Computed values

Task: estimate the r2SCAN result for Mg2TeS (Cmmm).
Answer: shear modulus (Hill average) 13.26 GPa, Young's modulus (Hill average) 36.05 GPa, Poisson's ratio (Hill average) 0.360 and longitudinal speed of sound in a polycrystal 4.490 km/s

Q: What does MACE-MPA-0 (machine-learned potential) give for In3As2Sb (Cmc21)?
A: The shear modulus (Hill average) is 19.41 GPa, the Young's modulus (Hill average) is 51.09 GPa, the Poisson's ratio (Hill average) is 0.316, the Vickers hardness (empirical estimate) is 2.930 GPa, the longitudinal speed of sound in a polycrystal is 3.666 km/s and the transverse speed of sound in a polycrystal is 1.901 km/s.

Q: What does PBEsol give for Hg3Zn2Te5 (Imm2)?
A: The shear modulus (Hill average) is 17.38 GPa, the Young's modulus (Hill average) is 46.19 GPa, the Poisson's ratio (Hill average) is 0.328, the longitudinal speed of sound in a polycrystal is 3.076 km/s, the transverse speed of sound in a polycrystal is 1.555 km/s and the elastic Debye temperature is 164.1 K.

Q: What does PET-OMat-S (machine-learned potential) give for Hf3TiIr2Al16 (I4mm, No. 107)?
A: The shear modulus (Hill average) is 63.80 GPa, the Young's modulus (Hill average) is 161.4 GPa, the highest zone-centre vibration of the computed cell is 430.7 cm⁻¹, the energy of mixing from Hf2IrAl8 and Ti2IrAl8 in the P4/mmm structure is 0.534 meV/atom, the Poisson's ratio (Hill average) is 0.265 and the longitudinal speed of sound in a polycrystal is 5.657 km/s.

Task: estimate the SevenNet-l3i5 (machine-learned potential) result for Al2InGa3As2Sb4 (C2).
Answer: shear modulus (Hill average) 9.29 GPa, Young's modulus (Hill average) 26.28 GPa, highest zone-centre vibration of the computed cell 232.8 cm⁻¹, Poisson's ratio (Hill average) 0.414, longitudinal speed of sound in a polycrystal 3.247 km/s and transverse speed of sound in a polycrystal 1.242 km/s

Q: What does PBEsol give for Sn3AsTe2 (I4/mmm)?
A: The shear modulus (Hill average) is 16.39 GPa, the Young's modulus (Hill average) is 44.44 GPa, the elastic constant C11 is 79.78 GPa, the elastic constant C12 is 67.55 GPa, the elastic constant C13 is 19.43 GPa and the elastic constant C33 is 94.85 GPa.

Task: estimate the SevenNet-0 (machine-learned potential) result for RuZnO4 (P2/c, No. 13).
Answer: shear modulus (Hill average) 39.37 GPa, Young's modulus (Hill average) 106.5 GPa, Poisson's ratio (Hill average) 0.352, longitudinal speed of sound in a polycrystal 5.457 km/s, transverse speed of sound in a polycrystal 2.607 km/s and elastic Debye temperature 392.4 K

Task: estimate the PET-OMAD-S (machine-learned potential) result for Pd3Mg (Fmmm, No. 69).
Answer: shear modulus (Hill average) 52.62 GPa, Young's modulus (Hill average) 141.9 GPa, Poisson's ratio (Hill average) 0.348, longitudinal speed of sound in a polycrystal 4.869 km/s, transverse speed of sound in a polycrystal 2.348 km/s and elastic Debye temperature 319.0 K

Q: What does PET-OMat-S (machine-learned potential) give for AuCrTe2 (R-3m)?
A: The shear modulus (Hill average) is 16.30 GPa, the Young's modulus (Hill average) is 44.00 GPa, the elastic constant C11 is 58.67 GPa, the elastic constant C12 is 23.37 GPa, the elastic constant C13 is 39.50 GPa and the elastic constant C33 is 187.9 GPa.

Q: What does PET-OMat-S (machine-learned potential) give for CaMgSb (I4/mmm, No. 139)?
A: The shear modulus (Hill average) is 28.59 GPa, the Young's modulus (Hill average) is 69.90 GPa, the elastic constant C11 is 77.47 GPa, the elastic constant C12 is 35.59 GPa, the elastic constant C13 is 16.06 GPa and the elastic constant C33 is 87.97 GPa.

Task: estimate the PBEsol result for Ga5PAs3Sb (Imm2, No. 44).
Answer: shear modulus (Hill average) 41.36 GPa, Young's modulus (Hill average) 103.1 GPa, Poisson's ratio (Hill average) 0.246, Vickers hardness (empirical estimate) 6.246 GPa and longitudinal speed of sound in a polycrystal 4.865 km/s

Q: What does Tersoff (force field) give for SiGe2 (C222_1, No. 20)?
A: The shear modulus (Hill average) is 24.47 GPa, the Young's modulus (Hill average) is 59.29 GPa, the Poisson's ratio (Hill average) is 0.212, the Vickers hardness (empirical estimate) is 3.695 GPa, the longitudinal speed of sound in a polycrystal is 3.779 km/s and the transverse speed of sound in a polycrystal is 2.285 km/s.

Q: What does MACE-MPA-0+D3(BJ) (machine-learned potential) give for GeS2 (P4_2/nmc, No. 137)?
A: The shear modulus (Hill average) is 9.60 GPa, the Young's modulus (Hill average) is 24.43 GPa, the elastic constant C11 is 105.8 GPa, the elastic constant C12 is 3.75 GPa, the elastic constant C13 is 3.34 GPa and the elastic constant C33 is 9.53 GPa.
Experimentally, GeS2 (amorphous) has a shear modulus of 6.06 GPa (glass, listed for glass transition range) and a Young's modulus of 20 GPa.

Task: estimate the PET-MAD-S 1.6+D3(BJ) (machine-learned potential) result for MgTa2Se4 (Pnnm).
Answer: shear modulus (Hill average) 52.99 GPa, Young's modulus (Hill average) 130.2 GPa, highest zone-centre vibration of the computed cell 318.9 cm⁻¹, Poisson's ratio (Hill average) 0.228, longitudinal speed of sound in a polycrystal 4.270 km/s and transverse speed of sound in a polycrystal 2.534 km/s

Q: What does PET-OMat-S (machine-learned potential) give for Ca2NbN3 (C2/c, No. 15)?
A: The shear modulus (Hill average) is 51.69 GPa, the Young's modulus (Hill average) is 135.1 GPa, the Poisson's ratio (Hill average) is 0.307, the longitudinal speed of sound in a polycrystal is 6.993 km/s, the transverse speed of sound in a polycrystal is 3.690 km/s and the elastic Debye temperature is 490.7 K.

Task: estimate the r²SCAN+D3(BJ) result for Sb4S3SeTe2 (R3m, No. 160).
Answer: shear modulus (Hill average) 20.27 GPa, Young's modulus (Hill average) 51.10 GPa, elastic constant C11 85.02 GPa and elastic constant C12 33.45 GPa